clean Ru(0001) surface, reaction [C5H6O2]H* + Ru(EtCp)2 → [C5H6O2]Ru(EtCp)* + EtCpH (Ru(EtCp)2 = bis(ethylcyclopentadienyl)ruthenium) at a full inhibitor layer of acetylacetone (enol) (bound by Hacac → C5H7O2* + ½ H2; 2.5 per nm²), less one molecule per cell,, cell footprint 1.57 nm² by optB88-vdW//r2SCAN+rVV10 (remark: not checked against measurements) => ΔE_rxn (separated reactants → adsorbed products) -0.01 eV, ΔE, separated reactants → separated products -0.28 eV